Simulation summary

Zr4BN3 in Pm-3m, cubic by phonons alone in r2SCAN, at 300 K -> conduction-electron mean free path at 300 K calculated with r2SCAN plus any correction for spin-orbit interaction 6.2 nm, phonon contribution to the electrical resistivity at 300 K 23.18 micro-ohm cm
NaNi4P2 in P42/mnm by phonons alone in r2SCAN, at 300 K -> conduction-electron mean free path at 300 K calculated with r2SCAN plus any correction for spin-orbit interaction 5.5 nm, phonon contribution to the electrical resistivity at 300 K 24.36 micro-ohm cm
Ba4LaO5 in I4, tetragonal by phonons alone in r2SCAN, at 300 K -> conduction-electron mean free path at 300 K calculated with r2SCAN plus any correction for spin-orbit interaction 7.1 nm, phonon-limited electrical resistivity at 300 K (r2SCAN, including any spin-orbit correction) 49.33 micro-ohm cm
Sr2NiSi3 in P-62m, hexagonal by phonons alone in r2SCAN, at 300 K -> conduction-electron mean free path at 300 K calculated with r2SCAN plus any correction for spin-orbit interaction 6.0 nm, phonon-limited electrical resistivity at 300 K (r2SCAN, including any spin-orbit correction) 35.84 micro-ohm cm
Zr2TcIn in P4/mmm by phonons alone in r2SCAN, at 300 K -> conduction-electron mean free path at 300 K calculated with r2SCAN plus any correction for spin-orbit interaction 12.2 nm, phonon-limited electrical resistivity at 300 K (r2SCAN, including any spin-orbit correction) 31.85 micro-ohm cm
Ti4CuGa5 in P4/m, tetragonal by phonons alone in r2SCAN, at 300 K -> conduction-electron mean free path at 300 K calculated with r2SCAN plus any correction for spin-orbit interaction 4.0 nm, phonon-limited electrical resistivity at 300 K (r2SCAN, including any spin-orbit correction) 45.59 micro-ohm cm
Sc4AsTe3 in Cmmm by the Boltzmann equation for a metal (on r2SCAN's electron-phonon coupling, with PBEsol's spin-orbit correction) -> conduction-electron mean free path at 300 K calculated with r2SCAN plus any correction for spin-orbit interaction 5.3 nm, phonon-limited electrical resistivity at 300 K (r2SCAN, including any spin-orbit correction) 45.52 micro-ohm cm, r2SCAN resistivity of a square wire of width 8 nm at 300 K, including any spin-orbit correction 58.4 micro-ohm cm, electron Drude lifetime τD at T = 300 K from r2SCAN, with spin–orbit correction if any 12.4 fs, ρ_max/ρ_min over crystal directions 1.67, electron-phonon resistivity at 300 K along the direction of highest conductivity 37.45 micro-ohm cm
LaSnBi in Cmcm by the Boltzmann equation for a metal (on r2SCAN's electron-phonon coupling, with PBEsol's spin-orbit correction) -> conduction-electron mean free path at 300 K calculated with r2SCAN plus any correction for spin-orbit interaction 7.8 nm, phonon-limited electrical resistivity at 300 K (r2SCAN, including any spin-orbit correction) 36.89 micro-ohm cm, r2SCAN resistivity of a square wire of width 8 nm at 300 K, including any spin-orbit correction 49.6 micro-ohm cm, electron Drude lifetime τD at T = 300 K from r2SCAN, with spin–orbit correction if any 11.0 fs, ρ_max/ρ_min over crystal directions 7.44, electron-phonon resistivity at 300 K along the direction of highest conductivity 24.44 micro-ohm cm
Zr5CuSb3 in P63/mcm, hexagonal by the Boltzmann equation for a metal (on r2SCAN's electron-phonon coupling, with PBEsol's spin-orbit correction) -> conduction-electron mean free path at 300 K calculated with r2SCAN plus any correction for spin-orbit interaction 5.8 nm, phonon-limited electrical resistivity at 300 K (r2SCAN, including any spin-orbit correction) 45.21 micro-ohm cm, r2SCAN resistivity of a square wire of width 8 nm at 300 K, including any spin-orbit correction 33.4 micro-ohm cm, Drude relaxation time at 300 K 13.1 fs, resistivity along the most resistive direction divided by that along the least resistive (r²SCAN, any spin-orbit correction included) 3.61, phonon-limited resistivity at 300 K along the most conductive direction (r2SCAN, with any spin-orbit correction) 23.42 micro-ohm cm
Y4P3 in R-3m, rhombohedral by phonons alone in r2SCAN, at 300 K -> conduction-electron mean free path at 300 K calculated with r2SCAN plus any correction for spin-orbit interaction 14.2 nm, phonon contribution to the electrical resistivity at 300 K 30.49 micro-ohm cm
Th5C in R-3m, rhombohedral by the Boltzmann equation for a metal (on r2SCAN's electron-phonon coupling, with PBEsol's spin-orbit correction) -> conduction-electron mean free path at 300 K calculated with r2SCAN plus any correction for spin-orbit interaction 2.9 nm, phonon-limited electrical resistivity at 300 K (r2SCAN, including any spin-orbit correction) 45.22 micro-ohm cm, r2SCAN resistivity of a square wire of width 8 nm at 300 K, including any spin-orbit correction 50.3 micro-ohm cm, electron Drude lifetime τD at T = 300 K from r2SCAN, with spin–orbit correction if any 5.9 fs, resistivity along the most resistive direction divided by that along the least resistive (r²SCAN, any spin-orbit correction included) 1.50, phonon-limited resistivity at 300 K along the most conductive direction (r2SCAN, with any spin-orbit correction) 40.18 micro-ohm cm
Zr4CuGa in I422, tetragonal by phonons alone in r2SCAN, at 300 K -> conduction-electron mean free path at 300 K calculated with r2SCAN plus any correction for spin-orbit interaction 2.7 nm, phonon-limited electrical resistivity at 300 K (r2SCAN, including any spin-orbit correction) 96.98 micro-ohm cm
Y4GeS3 in R-3m, rhombohedral by phonons alone in r2SCAN, at 300 K -> conduction-electron mean free path at 300 K calculated with r2SCAN plus any correction for spin-orbit interaction 7.8 nm, phonon-limited electrical resistivity at 300 K (r2SCAN, including any spin-orbit correction) 41.23 micro-ohm cm
Ni5BeB2 in I4/mcm by phonons alone in r2SCAN, at 300 K -> conduction-electron mean free path at 300 K calculated with r2SCAN plus any correction for spin-orbit interaction 5.7 nm, phonon-limited electrical resistivity at 300 K (r2SCAN, including any spin-orbit correction) 25.97 micro-ohm cm
Zr3NbC in C2/m by phonons alone in r2SCAN, at 300 K -> conduction-electron mean free path at 300 K calculated with r2SCAN plus any correction for spin-orbit interaction 2.9 nm, phonon contribution to the electrical resistivity at 300 K 90.05 micro-ohm cm
Ti4MoN4 in I4/m, tetragonal by phonons alone in r2SCAN, at 300 K -> conduction-electron mean free path at 300 K calculated with r2SCAN plus any correction for spin-orbit interaction 5.9 nm, phonon-limited electrical resistivity at 300 K (r2SCAN, including any spin-orbit correction) 31.77 micro-ohm cm
PtTl2 in I4/mcm, tetragonal by the Boltzmann equation for a metal (on r2SCAN's electron-phonon coupling, with PBEsol's spin-orbit correction) -> conduction-electron mean free path at 300 K calculated with r2SCAN plus any correction for spin-orbit interaction 3.7 nm, phonon-limited electrical resistivity at 300 K (r2SCAN, including any spin-orbit correction) 54.31 micro-ohm cm, r2SCAN resistivity of a square wire of width 8 nm at 300 K, including any spin-orbit correction 67.0 micro-ohm cm, electron Drude lifetime τD at T = 300 K from r2SCAN, with spin–orbit correction if any 4.5 fs, ρ_max/ρ_min over crystal directions 1.54, electron-phonon resistivity at 300 K along the direction of highest conductivity 47.97 micro-ohm cm
Zr10Al3Sb3 in P-62m, hexagonal by the Boltzmann equation for a metal (on r2SCAN's electron-phonon coupling, with PBEsol's spin-orbit correction) -> conduction-electron mean free path at 300 K calculated with r2SCAN plus any correction for spin-orbit interaction 4.7 nm, phonon-limited electrical resistivity at 300 K (r2SCAN, including any spin-orbit correction) 63.51 micro-ohm cm, r2SCAN resistivity of a square wire of width 8 nm at 300 K, including any spin-orbit correction 56.4 micro-ohm cm, Drude relaxation time at 300 K 12.9 fs, resistivity along the most resistive direction divided by that along the least resistive (r²SCAN, any spin-orbit correction included) 1.93, phonon-limited resistivity at 300 K along the most conductive direction (r2SCAN, with any spin-orbit correction) 43.08 micro-ohm cm
V5B6 in Cmmm by phonons alone in r2SCAN, at 300 K -> conduction-electron mean free path at 300 K calculated with r2SCAN plus any correction for spin-orbit interaction 10.2 nm, phonon-limited electrical resistivity at 300 K (r2SCAN, including any spin-orbit correction) 12.57 micro-ohm cm
PrPd4Ag in F-43m, cubic by phonons alone in r2SCAN, at 300 K -> conduction-electron mean free path at 300 K calculated with r2SCAN plus any correction for spin-orbit interaction 5.2 nm, phonon contribution to the electrical resistivity at 300 K 26.18 micro-ohm cm
Ag8In in I4/mmm, tetragonal by phonons alone in r2SCAN, at 300 K -> conduction-electron mean free path at 300 K calculated with r2SCAN plus any correction for spin-orbit interaction 25.6 nm, phonon-limited electrical resistivity at 300 K (r2SCAN, including any spin-orbit correction) 4.21 micro-ohm cm
Ti4BN2 in Cmcm, orthorhombic by phonons alone in r2SCAN, at 300 K -> conduction-electron mean free path at 300 K calculated with r2SCAN plus any correction for spin-orbit interaction 5.7 nm, phonon contribution to the electrical resistivity at 300 K 39.32 micro-ohm cm
ScZn12 in I4/mmm, tetragonal by phonons alone in r2SCAN, at 300 K -> conduction-electron mean free path at 300 K calculated with r2SCAN plus any correction for spin-orbit interaction 15.4 nm, phonon contribution to the electrical resistivity at 300 K 10.58 micro-ohm cm
CsCl-type Mg0.5Hg0.5 by the Boltzmann equation for a metal (on r2SCAN's electron-phonon coupling, with PBEsol's spin-orbit correction) -> conduction-electron mean free path at 300 K calculated with r2SCAN plus any correction for spin-orbit interaction 9.3 nm, phonon-limited electrical resistivity at 300 K (r2SCAN, including any spin-orbit correction) 9.94 micro-ohm cm, r2SCAN resistivity of a square wire of width 8 nm at 300 K, including any spin-orbit correction 17.0 micro-ohm cm, electron Drude lifetime τD at T = 300 K from r2SCAN, with spin–orbit correction if any 6.2 fs, resistivity along the most resistive direction divided by that along the least resistive (r²SCAN, any spin-orbit correction included) 1.00, phonon-limited resistivity at 300 K along the most conductive direction (r2SCAN, with any spin-orbit correction) 9.94 micro-ohm cm
Sc3MgAu4 in R-3m by the Boltzmann equation for a metal (on r2SCAN's electron-phonon coupling, with PBEsol's spin-orbit correction) -> conduction-electron mean free path at 300 K calculated with r2SCAN plus any correction for spin-orbit interaction 3.5 nm, phonon-limited electrical resistivity at 300 K (r2SCAN, including any spin-orbit correction) 46.67 micro-ohm cm, r2SCAN resistivity of a square wire of width 8 nm at 300 K, including any spin-orbit correction 58.4 micro-ohm cm, Drude relaxation time at 300 K 5.86 fs, resistivity along the most resistive direction divided by that along the least resistive (r²SCAN, any spin-orbit correction included) 1.44, phonon-limited resistivity at 300 K along the most conductive direction (r2SCAN, with any spin-orbit correction) 41.93 micro-ohm cm
W3Si4 in I4/mmm, tetragonal by the Boltzmann equation for a metal (on r2SCAN's electron-phonon coupling, with PBEsol's spin-orbit correction) -> conduction-electron mean free path at 300 K calculated with r2SCAN plus any correction for spin-orbit interaction 16.9 nm, phonon contribution to the electrical resistivity at 300 K 23.61 micro-ohm cm, r2SCAN resistivity of a square wire of width 8 nm at 300 K, including any spin-orbit correction 42.7 micro-ohm cm, electron Drude lifetime τD at T = 300 K from r2SCAN, with spin–orbit correction if any 31.9 fs, resistivity along the most resistive direction divided by that along the least resistive (r²SCAN, any spin-orbit correction included) 1.48, phonon-limited resistivity at 300 K along the most conductive direction (r2SCAN, with any spin-orbit correction) 18.52 micro-ohm cm
BaMg2Si2 in I4/mmm, tetragonal by phonons alone in r2SCAN, at 300 K -> conduction-electron mean free path at 300 K calculated with r2SCAN plus any correction for spin-orbit interaction 10.5 nm, phonon-limited electrical resistivity at 300 K (r2SCAN, including any spin-orbit correction) 64.88 micro-ohm cm
yttrium platinum borocarbide in I4/mmm, tetragonal by the Boltzmann equation for a metal (on r2SCAN's electron-phonon coupling, with PBEsol's spin-orbit correction) -> conduction-electron mean free path at 300 K calculated with r2SCAN plus any correction for spin-orbit interaction 3.3 nm, phonon contribution to the electrical resistivity at 300 K 50.75 micro-ohm cm, r2SCAN resistivity of a square wire of width 8 nm at 300 K, including any spin-orbit correction 68.9 micro-ohm cm, electron Drude lifetime τD at T = 300 K from r2SCAN, with spin–orbit correction if any 4.1 fs, resistivity along the most resistive direction divided by that along the least resistive (r²SCAN, any spin-orbit correction included) 1.18, phonon-limited resistivity at 300 K along the most conductive direction (r2SCAN, with any spin-orbit correction) 48.19 micro-ohm cm
HfNb3C4 in Pm-3m, cubic by the Boltzmann equation for a metal (on r2SCAN's electron-phonon coupling, with PBEsol's spin-orbit correction) -> conduction-electron mean free path at 300 K calculated with r2SCAN plus any correction for spin-orbit interaction 3.7 nm, phonon-limited electrical resistivity at 300 K (r2SCAN, including any spin-orbit correction) 25.71 micro-ohm cm, r2SCAN resistivity of a square wire of width 8 nm at 300 K, including any spin-orbit correction 32.7 micro-ohm cm, Drude relaxation time at 300 K 4.2 fs, resistivity along the most resistive direction divided by that along the least resistive (r²SCAN, any spin-orbit correction included) 1.00, phonon-limited resistivity at 300 K along the most conductive direction (r2SCAN, with any spin-orbit correction) 25.71 micro-ohm cm
BiIn3Te2 in I4/mmm, tetragonal by the Boltzmann equation for a metal (on r2SCAN's electron-phonon coupling, with PBEsol's spin-orbit correction) -> conduction-electron mean free path at 300 K calculated with r2SCAN plus any correction for spin-orbit interaction 6.7 nm, phonon-limited electrical resistivity at 300 K (r2SCAN, including any spin-orbit correction) 29.90 micro-ohm cm, r2SCAN resistivity of a square wire of width 8 nm at 300 K, including any spin-orbit correction 41.3 micro-ohm cm, electron Drude lifetime τD at T = 300 K from r2SCAN, with spin–orbit correction if any 5.9 fs, resistivity along the most resistive direction divided by that along the least resistive (r²SCAN, any spin-orbit correction included) 1.78, phonon-limited resistivity at 300 K along the most conductive direction (r2SCAN, with any spin-orbit correction) 25.52 micro-ohm cm
Sr4Zn in I4/mmm, tetragonal by phonons alone in r2SCAN, at 300 K -> conduction-electron mean free path at 300 K calculated with r2SCAN plus any correction for spin-orbit interaction 11.5 nm, phonon-limited electrical resistivity at 300 K (r2SCAN, including any spin-orbit correction) 27.50 micro-ohm cm
Sc3SnO in P4/mbm, tetragonal by the Boltzmann equation for a metal (on r2SCAN's electron-phonon coupling, with PBEsol's spin-orbit correction) -> conduction-electron mean free path at 300 K calculated with r2SCAN plus any correction for spin-orbit interaction 3.6 nm, phonon contribution to the electrical resistivity at 300 K 71.76 micro-ohm cm, r2SCAN resistivity of a square wire of width 8 nm at 300 K, including any spin-orbit correction 67.6 micro-ohm cm, electron Drude lifetime τD at T = 300 K from r2SCAN, with spin–orbit correction if any 12.5 fs, resistivity along the most resistive direction divided by that along the least resistive (r²SCAN, any spin-orbit correction included) 1.77, phonon-limited resistivity at 300 K along the most conductive direction (r2SCAN, with any spin-orbit correction) 51.01 micro-ohm cm